Simulation summary

Formula  Space group  System  Functional  Remark  Result
AlN  -  Hf_Al–Sc_Al pair, charge -1, spin 1, about Cs symmetry, nucleus: Al with 4 N at 1.88 to 1.90 Å, 5.39 Å from the atom with the most spin, mean of 2 alike  DD-PBE0 on HSE06 geometries  -  quadrupole coupling constant CQ(²⁷Al) 1.91 MHz; net spin within the atom's Voronoi cell 0.003 electrons
Te-doped AlN (P63mc, 1.39% of N sites substituted, 6.7×10²⁰ cm⁻³)  -  periodic array of neutral dopants, at the undoped r2SCAN lattice, site symmetry m  DFT-r2SCAN  not checked against measurements  mean stress-free linear lattice strain 0.551 %; (c − c₀)/c₀ expected on cell optimisation 0.624 %; stress-free strain perpendicular to c 0.514 %; (Δa/a)/N_dopant 8.26 Å3; calculated energy gap change attributable purely to doping-induced lattice strain -0.145 eV
a-InGaZnO4 at a low density of 4.75 g/cm³  -  O atom (neighbours Ga at 1.90 Å (which has 4 O), Zn at 1.97 Å (4 O), In at 2.16 Å (5 O), In at 2.42 Å (5 O)), defect-free quenched configuration #5, spectral broadening 1 eV, measured ZnO peak used as the energy calibration standard  r2SCAN with half a core hole  such values missed their lab check; a learned potential made the glass  O K-edge absorption onset at a cross section of 0.25 Mb 531.87 eV; spectral centroid Ec of the oxygen K-edge absorption in the range 528 to 548 eV 538.85 eV; E_peak (O K-edge XAS, peak 1 of 4) 534.8 eV; absorption peak position E_peak at the O K edge (peak 2 of 4) 536.3 eV; photon energy at the 3rd of 4 O K-edge absorption maxima 539.3 eV; position of the 4th of 4 absorption peaks at the O K edge 543.3 eV
SiO2(101) (α-cristobalite, 4.9 single silanols/nm²)  -  band of the Si-O stretch of OH bonded to Hf and Si (one mode per cell) at the reacting site before the step O-HfBr3* + H2S → O-HfBr2(SH)* + HBr (earlier: HfBr4 binds at O-H and loses Br as HBr), cell area 1.6 nm²  DFT-PBEsol  -  average interatomic distance in the bonds that stretch 1.687 Å
amorphous gallium-zinc oxide (2:1 Ga:Zn)  -  Ga atom (bonded to 4 O; to 5 O without the defect; 2.46 Å from the defect) at an O vacancy (charge +2; the missing O was bonded to 3 Ga; nearest metals Ga at 1.7 Å, Ga at 1.9 Å, Ga at 2.5 Å, Ga at 3.3 Å and Zn at 3.3 Å)  HSE06 on r2SCAN geometries  such values missed their lab check; a learned potential made the glass; includes a lasting rearrangement of the glass  ⁷¹Ga quadrupole coupling constant (C_Q) 34.9 MHz
Hf0.5Zr0.5O2 on SiO2 (both amorphous)  -  O atom (bonded to 3 Hf at 1.99 to 2.27 Å; 3.3 Å from the defect's centre; 4.3 Å into the amorphous Hf0.5Zr0.5O2 from the interface) at interstitial H (charge -2; spin moment 1 μB; 4.5 Å into the amorphous Hf0.5Zr0.5O2 from the interface) in a stack  PBEsol ΔSCF on HSE06 geometries  atoms' shifts narrowly missed their lab check; one small model of the interface; the mean of any spin-split line; includes a wider rearrangement of the stack  O 1s BE shift (reference: mean peak position inside the amorphous Hf0.5Zr0.5O2, defect absent) -0.63 eV
Na-substituted SrHfO3 perovskite (2 Na replacing Sr, 1 O vacancy, 8-f.u. cell)  -  lowest-energy configuration found, zero stress, space group Pm, pseudocubic axes with a ≤ b ≤ c  DFT (LDA)  not checked against measurements; includes local shifts around the defects  mean polar off-centring of hafnium along the a axis 0.024 Å; average polar shift of Hf in the b direction 0.011 Å; c component of the average Hf polar displacement 0.000 Å; ionic dipole moment per unit volume from formal charges 6.1 μC/cm²
amorphous In-Ga-Zn oxide (In:Ga:Zn = 3:2:1)  -  O atom (neighbours In at 2.06 Å (which has 5 O), In at 2.07 Å (5 O), In at 2.08 Å (6 O); 2.41 Å from the defect) at an O vacancy (charge +2; the missing O was bonded to 4 In; nearest metals In at 2.4 Å, In at 2.4 Å, In at 2.6 Å, In at 2.7 Å and Ga at 3.3 Å)  LAK with a full core hole on r2SCAN geometries  such values missed their lab check; a learned potential made the glass; includes a lasting rearrangement of the glass  O K-edge absorption onset shift relative to the same atom without the defect -0.35 eV; O K-edge XANES centroid shift (same atom, with defect minus without) -0.09 eV
outward diffusive transport of O at the mixed Si–Ti termination of Ti5Si3(0001)  -  initial state: most stable site 2.15–4.3 Å deep, final state: most stable subsurface site down to 2.15 Å, moving atom: the most weakly adsorbed of 5 O per cell (10.4 nm⁻²), others remain adsorbed  r2SCAN+rVV10 + harmonic transition-state theory on rescaled rev-vdW-DF2 geometries and vibrations  not checked against measurements; the slab may have a lower magnetic state  log₁₀[k(200 °C)/s⁻¹] -17.9; log₁₀[k(300 °C)/s⁻¹] -12.5; log₁₀[k(400 °C)/s⁻¹] -8.8
amorphous indium-gallium oxide (2:1 In:Ga)  -  Ga atom (bonded to 4 O and 1 H; to 5 O without the defect; 1.79 Å from the defect) at an O vacancy holding one H (charge +1; as H on metal; the missing O was bonded to 1 In and 2 Ga; nearest metals Ga at 1.8 Å, Ga at 2.0 Å, In at 2.6 Å, In at 3.3 Å and In at 3.3 Å)  LAK on r2SCAN geometries  such values missed their lab check; a learned potential made the glass  ⁷¹Ga quadrupole coupling constant (C_Q) 25.9 MHz
am-Ga2O3  -  Ga atom (neighbours O at 1.81, 1.89, 1.89 and 1.89 Å; nearest metal Ga at 2.96 Å), sample 6, generated by quenching, no defect introduced  DFT-r2SCAN  not checked against measurements; a learned potential made the glass  initial-state Ga 1s core-level binding energy shift relative to the Ga average in the defect-free film -0.09 eV
alpha-Al2O3  No. 167  F_O–N_O pair, charge -1, spin 1/2, about C1 symmetry, nucleus: N with 4 Al at 1.83 to 1.90 Å, part of the defect, 3.24 Å from the atom with the most spin  DFT-HSE06  this charge is never the stable one  isotropic part of the nitrogen-14 hyperfine tensor 12.4 MHz; ¹⁴N anisotropic hyperfine constant b (A∥ = a + 2b) 0.77 MHz; ¹⁴N nuclear quadrupole coupling constant -0.66 MHz; quadrupolar asymmetry parameter ηQ 0.49; net spin within the atom's Voronoi cell 0.023 electrons; spin-up minus spin-down s occupation in the atom's PAW sphere 0.004 electrons